DFT results

crystal, symmetry, method, magnitude of CQ(Cr) [MHz], position of the highest-frequency peak in the chromium NQR spectrum [MHz]
monoclinic CrAg2TlCl8, P2/m, r²SCAN+U+rVV10, 10.3, 5.18